First-principles data

Task: estimate the PBE+D3(BJ) result for a free-standing 2D crystal of ordered In₀.₅AlGa₀.₅Se₃ (+1.2% biaxial strain in its plane) (remark: doubtful).
Answer: ionization energy 5.87 eV

Task: estimate the GGA-PBE result for ordered CdS₀.₂Se₀.₈ (space group R3m) (+2% biaxial strain in the (001) plane).
Answer: electron effective mass 0.07 m₀